Simulation summary

## gaseous S2, name: disulfur
B2GP-PLYP-D3(BJ)//ωB97X-D3(BJ) results
remark: the singlet is spin-contaminated, so the true gap is probably about twice this
singlet–triplet splitting ΔE_ST (singlet minus triplet, no ZPE): 0.27 eV

## gaseous IrOCl4⁻, triplet, anion of: tetrachlorooxoiridium
ωB97M-V//ωB97X-D3(BJ) results
remark: the singlet is spin-contaminated, so the true gap is probably about twice this
singlet–triplet splitting ΔE_ST (singlet minus triplet, no ZPE): 0.31 eV

## gaseous W(NtBu)(NMe2)⁻, triplet, anion of: (tert-butylimido)(dimethylamido)tungsten
PBE0-D3(BJ)//ωB97X-D3(BJ) results
remark: the singlet is spin-contaminated, so the true gap is probably about twice this; a ground state's spin is unsure
singlet–triplet splitting ΔE_ST (singlet minus triplet, no ZPE): 0.26 eV

## gaseous WOCl⁺, triplet, cation of: chlorooxotungsten
r²SCAN-D4//ωB97X-D3(BJ) results
remark: the singlet is spin-contaminated, so the true gap is probably about twice this
singlet–triplet splitting ΔE_ST (singlet minus triplet, no ZPE): 0.22 eV

## gaseous VO⁻, triplet, anion of: vanadium monoxide
PBE0-D3(BJ)//ωB97X-D3(BJ) results
remark: the singlet is spin-contaminated, so the true gap is probably about twice this
singlet–triplet splitting ΔE_ST (singlet minus triplet, no ZPE): 0.38 eV

## gaseous MoCp(NO), name: (cyclopentadienyl)(nitrosyl)molybdenum
PBE0-D3(BJ)//ωB97X-D3(BJ) results
remark: a ground state's spin is unsure
singlet–triplet splitting ΔE_ST (singlet minus triplet, no ZPE): 0.18 eV
change in electronic energy from triplet to quintet: 0.36 eV

## gaseous RhClBr⁺, triplet, cation of: bromochlororhodium
r²SCAN-D4//ωB97X-D3(BJ) results
remark: the singlet is spin-contaminated, so the true gap is probably about twice this; a ground state's spin is unsure
singlet–triplet splitting ΔE_ST (singlet minus triplet, no ZPE): 0.17 eV

## gaseous Bi(NH2), name: amidobismuth
ωB97M-V//ωB97X-D3(BJ) results
remark: the singlet is spin-contaminated, so the true gap is probably about twice this
singlet–triplet splitting ΔE_ST (singlet minus triplet, no ZPE): 0.17 eV

## gaseous MoO2Cl⁻, triplet, anion of: chlorodioxomolybdenum
PBE0-D3(BJ)//ωB97X-D3(BJ) results
remark: the singlet is spin-contaminated, so the true gap may differ much; a ground state's spin is unsure
singlet–triplet splitting ΔE_ST (singlet minus triplet, no ZPE): 0.11 eV

## gaseous Mo(CO)2, name: dicarbonylmolybdenum
B2GP-PLYP-D3(BJ)//ωB97X-D3(BJ) results
remark: the singlet is spin-contaminated, so the true gap may differ much; a ground state's spin is unsure
singlet–triplet splitting ΔE_ST (singlet minus triplet, no ZPE): 0.11 eV

## gaseous Si(OtBu)⁻, triplet, anion of: (tert-butoxo)silicon
ωB97M-V//ωB97X-D3(BJ) results
remark: the singlet is spin-contaminated, so the true gap is probably about twice this
singlet–triplet splitting ΔE_ST (singlet minus triplet, no ZPE): 0.20 eV

## gaseous Ga(OH2)⁻, triplet, in loosely held pieces, anion of: aquagallium
ωB97M-V//ωB97X-D3(BJ) results
remark: the singlet is spin-contaminated, so the true gap is probably about twice this
singlet–triplet splitting ΔE_ST (singlet minus triplet, no ZPE): 0.15 eV

## gaseous Ge(SH)⁻, triplet, anion of: (sulfanyl)germanium
r²SCAN-D4//ωB97X-D3(BJ) results
remark: the singlet is spin-contaminated, so the true gap is probably about twice this
singlet–triplet splitting ΔE_ST (singlet minus triplet, no ZPE): 0.17 eV

## gaseous IrF3(OH)⁻, triplet, anion of: trifluoro(hydroxo)iridium
PBE0-D3(BJ)//ωB97X-D3(BJ) results
remark: the singlet is spin-contaminated, so the true gap is probably about twice this
singlet–triplet splitting ΔE_ST (singlet minus triplet, no ZPE): 0.33 eV

## gaseous ZrEt⁺, triplet, rearranged, cation of: ethylzirconium
PBE0-D3(BJ)//ωB97X-D3(BJ) results
remark: the singlet is spin-contaminated, so the true gap is probably about twice this
singlet–triplet splitting ΔE_ST (singlet minus triplet, no ZPE): 0.25 eV

## gaseous Rh(PH3)⁻, triplet, anion of: (phosphine)rhodium
PBE0-D3(BJ)//ωB97X-D3(BJ) results
remark: the singlet is spin-contaminated, so the true gap is probably about twice this; a ground state's spin is unsure; more diffuse functions might bind the anion more
singlet–triplet splitting ΔE_ST (singlet minus triplet, no ZPE): 0.06 eV

## gaseous RuHF2⁺, triplet, cation of: difluorohydridoruthenium
B2GP-PLYP-D3(BJ)//ωB97X-D3(BJ) results
remark: the singlet is spin-contaminated, so the true gap is probably about twice this
singlet–triplet splitting ΔE_ST (singlet minus triplet, no ZPE): 0.35 eV

## gaseous MoCp(NH2)2⁺, triplet, cation of: diamido(cyclopentadienyl)molybdenum
r²SCAN-D4//ωB97X-D3(BJ) results
remark: a ground state's spin is unsure
singlet–triplet splitting ΔE_ST (singlet minus triplet, no ZPE): 0.43 eV

## gaseous Ti(OH)⁺, triplet, cation of: hydroxotitanium
PBE0-D3(BJ)//ωB97X-D3(BJ) results
remark: the singlet is spin-contaminated, so the true gap is probably about twice this; an electronic state is unsure
singlet–triplet splitting ΔE_ST (singlet minus triplet, no ZPE): 0.38 eV

## gaseous IrCl4⁻, triplet, anion of: iridium tetrachloride
r²SCAN-D4//ωB97X-D3(BJ) results
remark: the singlet is spin-contaminated, so the true gap is probably about twice this
singlet–triplet splitting ΔE_ST (singlet minus triplet, no ZPE): 0.23 eV

## gaseous WS, name: tungsten monosulfide
ωB97M-V//ωB97X-D3(BJ) results
remark: the singlet is spin-contaminated, so the true gap is probably about twice this; a ground state's spin is unsure
singlet–triplet splitting ΔE_ST (singlet minus triplet, no ZPE): 0.41 eV

## gaseous MoCl5(NMe3)⁻, triplet, anion of: pentachloro(trimethylamine)molybdenum
B2GP-PLYP-D3(BJ)//ωB97X-D3(BJ) results
remark: the singlet is spin-contaminated, so the true gap is probably about twice this
singlet–triplet splitting ΔE_ST (singlet minus triplet, no ZPE): 0.37 eV

## gaseous WOCl3⁻, triplet, anion of: trichlorooxotungsten
PBE0-D3(BJ)//ωB97X-D3(BJ) results
remark: the singlet is spin-contaminated, so the true gap is probably about twice this
singlet–triplet splitting ΔE_ST (singlet minus triplet, no ZPE): 0.27 eV

## gaseous WF2Cl⁻, triplet, anion of: chlorodifluorotungsten
B2GP-PLYP-D3(BJ)//ωB97X-D3(BJ) results
remark: the singlet is spin-contaminated, so the true gap is probably about twice this
singlet–triplet splitting ΔE_ST (singlet minus triplet, no ZPE): 0.37 eV